DFT results

We ran r2SCAN on V2Pd9Te (space group P4/mmm) and found that its formation energy is -0.25 eV atom⁻¹.